4H-SiC (space group P63mc), B on Si's site next to vanadium (V, which isn't a vacancy) on Si's site, in its lowest form at each charge by DD-r2SCAN (remark: not checked against measurements) => relaxation volume in charge state 0 -4.5 Å³, biaxial strain coefficient of the formation energy, (001) plane, tensile strain positive, charge state q = 0 104 meV/%, dE_f/dε for uniaxial stress ∥ [100] (ε > 0 in tension, q = 0, min. over orientations) 35 meV/%, dE_f/dε for uniaxial stress ∥ [100] (ε > 0 in tension, q = 0, max. over orientations) 45 meV/%